## amorphous InGaZnO4 (cooled at 270 K/ps), O vacancy (charge +1; the missing O was bonded to 2 In and 1 Ga; nearest metals In at 1.1 Å, In at 2.4 Å, Ga at 2.9 Å, Ga at 3.3 Å and Zn at 3.7 Å)
HSE06 results
remark: not checked against measurements; a learned potential made the glass; the structure isn't a minimum in HSE06
Eq − ½(E_(q−1) + E_(q+1)) (> 0: charge state q never stable): 0.53 eV